{"compound": "orthorhombic MnOTe", "space_group": "Imm2", "system": "ε_biax = +1% in the (001) plane", "method": "PBEsol", "cell volume per atom [Å^3/atom]": 19.1}